Formula  System  Theory  Remark  ⁶⁷Zn NQCC (C_Q) [MHz]
low-density amorphous InGaZnO4 (5.24 g/cm³)  Zn atom (bonded to 4 O at 1.91 to 2.09 Å), quenched structure 4, no defects  r2SCAN with semicore states  such values missed their lab check; a learned potential made the glass  17.9